DFT results

Formula	System	Method	Remark	Result
non-crystalline Ga-Zn oxide of metal composition Ga:Zn = 2:1	O atom (bonded to 2 Ga; to 2 Ga and 1 Zn without the defect; 1.78 Å from the defect) at interstitial H (charge +1; as a hydroxyl; nearest metals Ga at 2.4 Å, Ga at 2.4 Å, Ga at 2.6 Å, Ga at 2.9 Å and Ga at 2.9 Å)	LAK on r2SCAN geometries	such values missed their lab check; a learned potential made the glass; includes a lasting rearrangement of the glass	¹⁷O quadrupolar coupling constant C_Q 4.35 MHz
amorphous oxide with a metal composition of In:Ga:Zn = 5:1:3	O atom (of a hydroxyl; neighbours Ga at 1.87 Å (which has 4 O), In at 2.18 Å (5 O); H at 0.990 Å; 0.99 Å from the defect) at interstitial H (charge +1; as a hydroxyl; nearest metals In at 2.5 Å, Ga at 2.5 Å, Zn at 2.9 Å, In at 2.9 Å and In at 3.1 Å)	r2SCAN	such values missed their lab check; a learned potential made the glass; includes a lasting rearrangement of the glass	¹⁷O quadrupolar coupling constant C_Q 4.82 MHz; electric field gradient asymmetry parameter 0.77
amorphous In-Ga-Zn oxide (In:Ga:Zn = 4:1:1)	O atom (bonded to 2 In and 1 Ga; 3.84 Å from the defect) at an O vacancy with one H 3.6 Å away (charge -1; as H on metal; the missing O was bonded to 2 In, 1 Ga and 1 Zn; the metals nearest to the vacant site are Zn at 1.8 Å, In at 1.8 Å, Zn at 2.5 Å, In at 2.7 Å and In at 3.5 Å)	r2SCAN	such values missed their lab check; a learned potential made the glass; it may ionize in a larger cell; metals trap two of the electrons, and in HSE06 such forms are almost never as stable as charge +1	¹⁷O quadrupolar coupling constant C_Q 4.94 MHz; electric field gradient asymmetry parameter 0.41
non-crystalline In-Zn oxide of metal composition In:Zn = 5:1	O atom (bonded to 4 In; 3.65 Å from the defect) at interstitial H (charge +1; as a hydroxyl; nearest metals Zn at 2.5 Å, In at 2.6 Å, In at 2.6 Å, In at 3.0 Å and Zn at 3.2 Å)	LAK on r2SCAN geometries	such values missed their lab check; a learned potential made the glass; the sign means little, as η is near 1	¹⁷O quadrupolar coupling constant C_Q 1.18 MHz
amorphous oxide with a metal composition of In:Ga:Zn = 2:3:1	O atom (bonded to 2 In, 1 Ga and 1 Zn; 3.29 Å from the defect) at an O vacancy holding one H (charge -1; as H on metal; the missing O was bonded to 3 In and 1 Ga; nearest metals Ga at 2.0 Å, In at 2.3 Å, In at 2.3 Å, In at 2.4 Å and Ga at 2.8 Å)	HSE06 on r2SCAN geometries	such values missed their lab check; a learned potential made the glass; it may ionize in a larger cell; metals trap two of the electrons, and in HSE06 such forms are almost never as stable as charge +1; includes a lasting rearrangement of the glass	¹⁷O quadrupolar coupling constant C_Q -4.36 MHz
amorphous oxide with a metal composition of In:Ga:Zn = 1:1:4	O atom (bonded to 1 Ga and 2 Zn; 2.95 Å from the defect) at an O vacancy holding one H (charge +1; as H on metal; the missing O was bonded to 2 Ga and 2 Zn; nearest metals Ga at 1.8 Å, Ga at 1.9 Å, Zn at 2.5 Å, Zn at 2.7 Å and Zn at 3.3 Å)	HSE06 on r2SCAN geometries	such values missed their lab check; a learned potential made the glass; includes a lasting rearrangement of the glass; the sign means little, as η is near 1	¹⁷O quadrupolar coupling constant C_Q -4.11 MHz
amorphous oxide with a metal composition of In:Ga:Zn = 3:1:2	O atom (bonded to 3 In and 1 Ga; 3.87 Å from the defect) at an O vacancy holding one H (charge +1; as H on metal; the missing O was bonded to 1 In and 2 Zn; nearest metals Zn at 1.9 Å, Zn at 2.0 Å, In at 2.1 Å, In at 3.3 Å and Ga at 3.4 Å)	HSE06 on r2SCAN geometries	such values missed their lab check; a learned potential made the glass	¹⁷O quadrupolar coupling constant C_Q -2.70 MHz
non-crystalline Ga-Zn oxide of metal composition Ga:Zn = 1:1	O atom (bonded to 2 Ga and 1 Zn at 1.84 to 1.99 Å) (the lower in coupling of 2 such), undefected host, quenched structure no. 6	r2SCAN with semicore states	such values missed their lab check; a learned potential made the glass	¹⁷O quadrupolar coupling constant C_Q 5.09 MHz
amorphous In-Zn oxide (In:Zn = 2:1)	O atom (bonded to 4 Zn; 2.40 Å from the defect) at interstitial H (charge +1; as a hydroxyl; nearest metals Zn at 2.4 Å, In at 2.5 Å, Zn at 2.5 Å, In at 2.9 Å and Zn at 3.1 Å)	LAK on r2SCAN geometries	such values missed their lab check; a learned potential made the glass	¹⁷O quadrupolar coupling constant C_Q 2.47 MHz
amorphous oxide with a metal composition of In:Ga:Zn = 1:4:1	O atom (bonded to 1 In and 2 Ga; 2.91 Å from the defect) at an O vacancy (charge +2; the missing O was bonded to 1 Ga and 2 Zn; nearest metals Ga at 2.2 Å, Zn at 2.4 Å, Zn at 2.6 Å, Ga at 3.2 Å and Ga at 3.5 Å)	r2SCAN	such values missed their lab check; a learned potential made the glass; includes a lasting rearrangement of the glass	¹⁷O quadrupolar coupling constant C_Q 5.04 MHz; electric field gradient asymmetry parameter 0.60
amorphous oxide with a metal composition of In:Ga:Zn = 2:1:2	O atom (bonded to 3 In and 1 Zn; to 2 In and 1 Zn without the defect; 3.62 Å from the defect) at interstitial H (charge -1; as a hydroxyl; nearest metals In at 2.6 Å, In at 2.7 Å, Ga at 2.7 Å, In at 2.8 Å and In at 3.0 Å)	HSE06 on r2SCAN geometries	such values missed their lab check; a learned potential made the glass; it may ionize in a larger cell; metals trap two of the electrons, and in HSE06 such forms are almost never as stable as charge +1; includes a lasting rearrangement of the glass	¹⁷O quadrupolar coupling constant C_Q -2.85 MHz
amorphous oxide with a metal composition of In:Ga:Zn = 1:2:1	O atom (bonded to 2 In and 2 Zn at 2.00 to 2.33 Å), undefected host, quenched structure no. 6	LAK on r2SCAN geometries	such values missed their lab check; a learned potential made the glass	¹⁷O quadrupolar coupling constant C_Q 1.49 MHz
non-crystalline Ga-Zn oxide of metal composition Ga:Zn = 1:5	O atom (bonded to 2 Ga and 1 Zn at 1.86 to 1.92 Å), undefected host, quenched structure no. 7	LAK on r2SCAN geometries	such values missed their lab check; a learned potential made the glass	¹⁷O quadrupolar coupling constant C_Q 5.78 MHz
non-crystalline Ga-Zn oxide of metal composition Ga:Zn = 1:2	O atom (bonded to 1 Ga and 2 Zn at 1.82 to 2.00 Å), undefected host, quenched structure no. 6	LAK on r2SCAN geometries	such values missed their lab check; a learned potential made the glass	¹⁷O quadrupolar coupling constant C_Q 4.30 MHz
amorphous oxide with a metal composition of In:Ga:Zn = 2:1:3	O atom (bonded to 3 In at 2.05 to 2.14 Å), undefected host, quenched structure no. 7	r2SCAN with semicore states	such values missed their lab check; a learned potential made the glass	¹⁷O quadrupolar coupling constant C_Q 3.49 MHz
non-crystalline In-Zn oxide of metal composition In:Zn = 1:1	O atom (bonded to 3 In; 3.17 Å from the defect) at an O vacancy (charge 0; the missing O was bonded to 1 In and 2 Zn; nearest metals In at 1.2 Å, Zn at 1.8 Å, Zn at 1.8 Å, In at 3.4 Å and Zn at 3.5 Å)	LAK on r2SCAN geometries	such values missed their lab check; a learned potential made the glass	¹⁷O quadrupolar coupling constant C_Q 5.02 MHz